1. CsTlF3 (Fm-3m): r2SCAN+rVV10 volume per atom 21.4 Å3/atom
2. Rh₅Sn₇ (I4mm): r²SCAN volume per atom 19.7 Å3/atom
3. Zr2NbMoHg (I4mm): r2SCAN+rVV10 volume per atom 19.6 Å3/atom
4. Na₂Ni₃S₄ (Fddd): r²SCAN volume per atom 18.0 Å3/atom